| Formula | Method | Remark | Reaction energy for separately adsorbed reactants and products [eV] |
|---|---|---|---|
| the reaction CHCC(CH)CHC* → CHCCHC* + CHC* on Ru(10-15) | r²SCAN+rVV10//rev-vdW-DF2 | not checked against measurements | -1.02 |